DFT results

[PET-MAD-S 1.6 (machine-learned potential)] Ga2AlBP4 [Pm], -4.5% biaxial strain in the (001) plane, other dimensions held: strain energy = 59.89 meV per atom, average in-plane normal stress (+ tensile, − compressive) = -13.04 GPa
[Tersoff (force field)] CSi₅ [I4̄m2], +2% uniaxial strain along [001], other dimensions held (remark: doubtful: it relaxed to a cell whose proportions differ from the given one's by over 8%): strain energy = 4.270 meV per atom, uniaxial stress σ (positive in tension) = 4.137 GPa
[GFN1-xTB (tight binding)] Pb₅SSe₄ [I4/mmm], -2.25% biaxial strain in the (110) plane: strain energy = 25.65 meV per atom, average in-plane normal stress (+ tensile, − compressive) = -7.557 GPa
[MACE-MPA-0 (machine-learned potential)] CaInP₂Rb [P4̄m2], -1.2% biaxial strain in the (001) plane: strain energy = 1.409 meV per atom, average in-plane normal stress (+ tensile, − compressive) = -0.574 GPa